PbSi₃O₈ in P2/m; HSE06; calculated Eg^dir: 2.921 eV
LiCuAl₂O₄ in R-3m, 1/1 superlattice; DD-RSH-CAM; calculated E_gap: 4.68 eV
La₂ScInO in P4/mmm; OFR2; DOS within ~0.2 eV of EF: 0.894 states/eV per atom
Cd4S3Te in Cm, -1.5% uniaxial strain along [100]; LDA; volume: 26.4 Å^3/atom
PbSbO2Cl in Cmcm; PBEsol; highest Gamma-point phonon wavenumber of the calculated cell: 558.5 cm⁻¹
Ti2Cu3Ga in R-3m; PBEsol+DMFT; highest long-lived on-site d-electron moment in the paramagnetic (PM) phase: 0.771 Bohr magnetons; largest instantaneous d-shell magnetic moment: 1.780 Bohr magnetons; mass enhancement m*/m: 1.633
MgPtCuIn in F-43m; MS2; calculated E_gap: 0.00 eV
TaIrCoNi in I-4m2; LDA; DOS within ~0.2 eV of EF: 1.240 states/eV per atom; avg. Fermi velocity vF: 2.447 10⁵ m/s; DOS spin polarization near EF: -31.83 %; highest spin moment of any atom: 0.617 Bohr magnetons